Computed values

LiSr2IO6 (C2/m) was studied in r2SCAN shifted to the HSE06 gap, where its long-wavelength refractive index equals 1.83, its high-frequency dielectric constant equals 3.36, its n at 589 nm equals 1.86, its optical anisotropy Δn in the long-wavelength limit equals 0.007, its birefringence Δn at 589 nm equals 0.007 and its Abbe's number equals 51. Li4CuOsO6 (C2, monoclinic) was studied in r2SCAN shifted to the HSE06 gap, where its long-wavelength refractive index equals 2.84, its high-frequency dielectric constant equals 8.06, its optical anisotropy Δn in the long-wavelength limit equals 0.755, its birefringence Δn at 589 nm equals 1.340, its energy at which direct absorption first reaches 1 per micrometre equals 1.39 eV and its calculated offset of the absorption onset above the band gap equals 0.12 eV. Within r2SCAN+rVV10 shifted to the HSE06 gap, Cs2RbInP2 (Ibam, orthorhombic) is found to have a long-wavelength refractive index of 2.52, a high-frequency dielectric constant of 6.34, a n at 589 nm of 3.00, an optical anisotropy Δn in the long-wavelength limit of 0.113, a birefringence Δn at 589 nm of 0.238 and an energy at which direct absorption first reaches 1 per micrometre of 1.82 eV. Within r2SCAN+rVV10 shifted to the HSE06 gap, K2CaSn2S4 (C2/m, monoclinic) is found to have a long-wavelength refractive index of 2.45, a high-frequency dielectric constant of 6.01, a n at 589 nm of 2.87, an optical anisotropy Δn in the long-wavelength limit of 0.456, a birefringence Δn at 589 nm of 1.136 and an energy at which direct absorption first reaches 1 per micrometre of 1.68 eV. C6H9Cl3O3 (P2_1, monoclinic) was studied in r2SCAN+rVV10 shifted to the HSE06 gap, where its long-wavelength refractive index equals 1.61, its high-frequency dielectric constant equals 2.58, its n at 589 nm equals 1.62, its optical anisotropy Δn in the long-wavelength limit equals 0.104, its birefringence Δn at 589 nm equals 0.109 and its Abbe's number equals 57. Within r2SCAN shifted to the HSE06 gap, Li3Sc3HfSe8 (R-3m, rhombohedral) is found to have a long-wavelength refractive index of 2.69, a high-frequency dielectric constant of 7.23, a n at 589 nm of 3.03, an optical anisotropy Δn in the long-wavelength limit of 0.259, a birefringence Δn at 589 nm of 0.460 and an energy at which direct absorption first reaches 1 per micrometre of 2.60 eV. Within r2SCAN shifted to the HSE06 gap, beta-Y2NCl3 is found to have a long-wavelength refractive index of 1.96, a high-frequency dielectric constant of 3.84, a n at 589 nm of 2.01, an optical anisotropy Δn in the long-wavelength limit of 0.056, a birefringence Δn at 589 nm of 0.064 and an Abbe's number of 27. Within r2SCAN shifted to the HSE06 gap, AgGe2O2(AsO4) (C2/c, monoclinic) is found to have a long-wavelength refractive index of 1.92, a high-frequency dielectric constant of 3.68, a n at 589 nm of 1.96, an optical anisotropy Δn in the long-wavelength limit of 0.115, a birefringence Δn at 589 nm of 0.126 and an Abbe's number of 29.